Q: What does GGA-PBEsol give for AuNaI3 (010) (#12) (8.1 Å film)?
A: The γ_surf is 0.10 J/m2.

Task: estimate the GGA-PBEsol result for the (100) surface of Mn2Fe5Co (I4mm) (5.9 Å film).
Answer: γ_surf 3.05 J/m2